Computed values

scalar-relativistic r²SCAN predicts that an isolated neutral P–Tc atom pair (lowest-lying state found, rV(r)/(Z_1Z_2) in atomic units) (remark: not checked against measurements; r2SCAN's free Tc atom has a configuration that isn't the lowest in CCSD(T)) has a ratio of the interatomic potential to the unscreened nuclear Coulomb repulsion at 1.5 Å of 0.00106, a ratio of the interatomic potential to the unscreened nuclear Coulomb repulsion at 1.6 Å of 0.000389, a ratio of the interatomic potential to the unscreened nuclear Coulomb repulsion at 1.8 Å of -0.000386 and a ratio of the interatomic potential to the unscreened nuclear Coulomb repulsion at 2 Å of -0.000709.
optB88-vdW//rev-vdW-DF2 gives an adlayer of atomic B on Cu(111) (0.9 nm² cell) an average formation energy per adsorbate at a coverage of 1.1 nm⁻², relative to gas-phase BH3 and H2 of 1.01 eV and an average formation energy per adsorbate at a coverage of 23.3 nm⁻², relative to gas-phase BH3 and H2 of -0.64 eV.
r²SCAN+rVV10 gives the reaction Hf-O + HBr → Hf-Br + H-O of one molecule with one Hf-O bond in amorphous HfO2 (at one 1.92 Å bond picked for a low transition state, with the attacked Hf bonded to 7 O, and the leaving O to 2 Hf at an angle of 113° to the bond) (remark: a learned potential made the glass; other bonds change too; the molecule falls apart with no barrier; the attacked bond doesn't fully break) a ΔZPE of reaction (vs. free molecule + bare glass) of 0.16 eV.
transition-state theory on ωB97M-V//r²SCAN+rVV10 predicts that the reaction O-H* + Ru(EtCp)2 → O-Ru(EtCp)* + EtCpH (Ru(EtCp)2 = bis(ethylcyclopentadienyl)ruthenium) at a full inhibitor layer of bis(dimethylamino)dimethylsilane (bound by SiMe2(NMe2)2 + H* → SiC4H12N* + C2H7N; 0.7 per nm²) on methylated amorphous SiO2 (a model of SiOCH), with 2.8 Si-CH3 and 1.4 OH per nm² (1.45 nm² cell, gas at 10 Pa) (remark: not checked against measurements; an unconfirmed saddle; one patch of a glass that a learned potential made; the slab may have a lower form; with estimated vibrations) has a log10 of the net turnover frequency in s⁻¹ at 150 °C, neglecting competing reactions of -24.0, a log10 of the net turnover frequency in s⁻¹ at 250 °C, neglecting competing reactions of -19.3 and a log10 of the net turnover frequency in s⁻¹ at 350 °C, neglecting competing reactions of -16.4.
ωB97M-V/SMD//B3LYP-D4 with no outer waters gives the [Ti(C6H5O)(OH)3(H2O)] species in an aqueous medium (distorted trigonal bipyramidal, singlet, ligand bound by 1 phenolic O; ligand, in any protonation state: phenolate) a Wiberg bond order from Ti to the ligand's phenolic O of 0.82, a smallest Ti–O(hydroxide) Wiberg bond index (WBI) of 0.89, a largest Ti–hydroxide Wiberg bond order of 0.98 and a Ti–O(water) Wiberg bond order of 0.21.
r2SCAN gives vacancy-mediated Nb self-diffusion in bcc niobium metal (path: a nearest-neighbour hop) (remark: an unconfirmed saddle; the same calculation in PBEsol missed its lab check) a volume of migration, defined as +∂Em/∂p of -0.3 Å³, a rate of change of the diffusion barrier with equibiaxial tensile strain in the (110) plane, lowest value over orientations of -82 meV/%, a strain derivative of the migration barrier for biaxial strain in the (110) plane (tensile positive), maximum over orientations of 85 meV/% and a strain sensitivity of the diffusion (migration) barrier, ∂Em/∂ε, uniaxial stress along [100], tension positive of 1 meV/%.
r2SCAN predicts that an O atom (bonded to 2 In and 1 Ga; 2.68 Å from the defect) at interstitial H (charge -1; as a hydroxyl; nearest metals Ga at 2.5 Å, Ga at 2.6 Å, In at 2.8 Å, Ga at 3.1 Å and Ga at 3.1 Å) in In-Ga-Zn oxide (amorphous, 2:1:1 metal atomic ratio) (remark: not checked against measurements; a learned potential made the glass; it may ionize in a larger cell; metals trap two of the electrons, and in HSE06 such forms are almost never as stable as charge +1; includes a lasting rearrangement of the glass; without the cell's charged background, about 0.2 eV higher per unit of positive charge; with the core hole its sign may differ) has an initial-state O 1s core-level binding energy shift relative to the O average in the defect-free film of 0.06 eV and a ΔEB(O 1s, initial state) with respect to the same site in the defect-free cell of -0.31 eV.
DD-r²SCAN predicts that S on O's site in monoclinic ZrO2 in P21/c (on the O site with 3 Zr neighbours at a mean 2.09 Å, net spin 0 μB at charge 0 and 1 μB at charge -1) (remark: from an extrapolated curve; such barriers missed their lab check, and real ones can be far lower) has a classical thermal barrier for electron capture from the 1D configuration-coordinate model, starting charge state 0 of 0.02 eV and a Marcus barrier for electron capture in charge state 0 of 0.03 eV.